Simulation summary

Crystal & System & Theory & Remark & ΔE$_{stack}$ w.r.t. AbbA BaC [meV per unit cell] & Interlayer distance between facing atomic planes [Å] & Dipole potential step (upper vacuum relative to lower vacuum) [mV] \\
\hline
antiparallel bilayer of PtSe2 on GaSe with its upper layer shifted 1/6 of the cell's long diagonal from AbbA AcB stacking & sites lettered from the bottom, anions in capitals, strained to a common lattice, AbbA BaC is at 1/3 & r²SCAN+rVV10 & not checked against measurements & 47.22 & 3.591 & -99.5 \\